First-principles data

formula  symmetry  system  theory  remark  result
HfTi3C4  Cmmm  in the unit cell of NbTi3C4  r²SCAN  -  mean nearest-neighbour distance 2.165 angstrom; mean Hf-site bond distance (CN = 6) 2.224 angstrom
La4RuIrAg2  Pm  -  HISS  -  D(E) averaged from about 0.4 eV below to about 0.4 eV above E_F 0.538 states/eV per atom
Hf2Ru6B  Fm-3m  -  r²SCAN  -  D(E) averaged from about 0.2 eV below to about 0.2 eV above E_F 1.101 states/eV per atom
Al4N3P  Cm  -  revTPSS  -  computed bandgap 0.3 eV
LiFeF6  R-3  shear strain of +5.4% between the [0001] and [11-20] directions  HSE  without LO-TO splitting  highest Γ-point phonon frequency 685 cm-1
Ti4Co3Cu  Pmmm  -  MVS  -  net magnetic moment μ 0.2 Bohr magnetons per atom
InCu  P63/mmc  at 20 GPa  r²SCAN+SOC  -  mean atomic volume 16 Å3/atom
In2Al2P3As  R3m  +2% [0001] uniaxial strain  DD-RSH-CAM  -  computed bandgap 1.5 eV
InPbSb  P6_3mc  -  GGA-PBEsol  -  min. optical phonon freq. at Γ (imag. as negative) 37.07 cm-1
BeGaAlSe4  I-4  +1.6% biaxial strain in the (001) plane  B3LYP+SOC  -  computed bandgap 2.6 eV
BaCa  P-3m1  -  HSE  -  mean atomic volume 55 Å3/atom
SiP  R-3m  at 4.5 GPa  SevenNet-l3i5+D3(BJ) (machine-learned potential)  -  min. optical phonon freq. at Γ (imag. as negative) 89.55 cm-1
InGaAs2  R-3m  -  PET-OMat-S (machine-learned potential)  -  maximum zone-centre vibrational frequency of the computational cell 248.2 cm-1
MgCu4Zn2Ga  P4/mmm  -  MACE-MPA-0 (machine-learned potential)  -  compression modulus 95 GPa
quartz-type AlAsO4  -  -  r²SCAN  -  static k value 5
HgIn2SeTe3  P1  -  optPBE-vdW  -  computed minimum vertical band gap 0.407 eV